First-principles data

VHfSiN (space group R3m) / DFT (PBEsol) / density: 8.708 g/cm³ / mean distance to the nearest neighbour: 2.206 Å / lattice constant a: 3.086 Å / lattice constant c: 18.83 Å / mean distance from the V site to its 3 nearest neighbours: 2.029 Å
trigonal Nb₂ZrN₃ (space group P-3m1) / r2SCAN meta-GGA / density: 7.927 g/cm³ / mean distance to the nearest neighbour: 2.226 Å / lattice constant a: 3.155 Å / lattice constant c: 7.753 Å / mean distance from the Zr site to its 6 nearest neighbours: 2.262 Å
cubic hafnium oxide / DFT (PBEsol) / density: 10.88 g/cm³ / mean distance to the nearest neighbour: 2.185 Å / lattice constant a: 5.047 Å / mean distance from the Hf site to its 8 nearest neighbours: 2.185 Å [experiment: density = 10.43 g/cm³ (cubic), a = 5.115 Å (fluorite)]
rhombohedral CeB₃C₃ (space group R3m) / DFT (PBEsol) / density: 5.254 g/cm³ / mean distance to the nearest neighbour: 1.667 Å / lattice constant a: 6.023 Å / lattice constant c: 6.295 Å / mean distance from the Ce site to its 6 nearest neighbours: 2.589 Å
cubic ordered Mg₀.₅Zn₀.₅O (space group F-43m) / DFT (PBEsol) / density: 4.274 g/cm³ / mean distance to the nearest neighbour: 1.968 Å / lattice constant a: 9.112 Å
cubic ordered Mo₀.₂₅W₀.₇₅ (space group Fm-3m), -1% biaxial strain parallel to (001) / DFT (PBEsol) / density: 17.48 g/cm³ / mean distance to the nearest neighbour: 2.713 Å / shortest distance from Mo to its first shell of neighbours: 2.713 Å / longest distance from Mo to its first shell of neighbours: 2.713 Å / strain normal to the (001) plane: 0.769 %
rhombohedral Sn₂GaAgO₆ (space group R3) / DFT (PBE) / density: 6.864 g/cm³ / mean distance to the nearest neighbour: 2.068 Å / lattice constant a: 5.485 Å / lattice constant c: 14.23 Å / mean distance from the Ag site to its 3 nearest neighbours: 2.279 Å
tetragonal Al₃Tl₃Zr₂ (space group P-4m2) / DFT (PBE) / density: 8.657 g/cm³ / mean distance to the nearest neighbour: 3.043 Å / lattice constant a: 4.315 Å / lattice constant c: 9.028 Å / mean distance from the Tl site to its 12 nearest neighbours: 3.115 Å
monoclinic Ta₂HfC₃ (space group C2/m) / r2SCAN meta-GGA / density: 13.84 g/cm³ / mean distance to the nearest neighbour: 2.249 Å
monoclinic CuLiO (space group C2/c), 2.5 GPa / r2SCAN meta-GGA / density: 4.407 g/cm³ / mean distance to the nearest neighbour: 1.843 Å / mean distance from the Li site to its 2 nearest neighbours: 1.871 Å
BaPb3Al2Ta2O12 (space group I4mm) / r2SCAN meta-GGA / density: 9.163 g/cm³ / mean distance to the nearest neighbour: 2.096 Å / lattice constant a: 5.606 Å / lattice constant c: 15.76 Å / mean distance from the Ta site to its 6 nearest neighbours: 1.985 Å
tetragonal tantalum pentafluoride (space group I4/m) / PBE+D3(BJ) / density: 5.029 g/cm³ / mean distance to the nearest neighbour: 1.907 Å / lattice constant c: 4.077 Å / mean distance from the Ta site to its 6 nearest neighbours: 1.933 Å [experiment: TaF5 (C2/m): density = 5 g/cm³]
hexagonal titanium carbide (space group P6₃/mmc) / DFT (PBEsol) / density: 4.207 g/cm³ / mean distance to the nearest neighbour: 2.069 Å / lattice constant a: 3.583 Å / lattice constant c: 4.252 Å / mean distance from the Ti site to its 4 nearest neighbours: 2.083 Å [experiment: a = 3.06 Å (hexagonal martensite, deformation-induced martensite); TiC (fcc, Fm-3m): density = 4.93 g/cm³]
Al2SbP (space group R-3m) / DFT (PBE) / density: 4.314 g/cm³ / mean distance to the nearest neighbour: 2.636 Å / lattice constant a: 3.708 Å / lattice constant c: 20.04 Å / mean distance from the Sb site to its 6 nearest neighbours: 2.904 Å
cubic Rh₄PdNiS₈ (space group F-43m), +2.4% biaxial strain parallel to (001) / DFT (PBE) / density: 5.710 g/cm³ / mean distance to the nearest neighbour: 2.324 Å / shortest distance from Rh to its first shell of neighbours: 2.372 Å / longest distance from Rh to its first shell of neighbours: 2.418 Å / strain normal to the (001) plane: -3.151 %
PbSrSn2Se6 (space group Imm2) / r2SCAN meta-GGA / density: 5.881 g/cm³ / mean distance to the nearest neighbour: 2.779 Å / lattice constant a: 7.332 Å / lattice constant b: 10.39 Å / lattice constant c: 7.461 Å / mean distance from the Pb site to its 5 nearest neighbours: 3.069 Å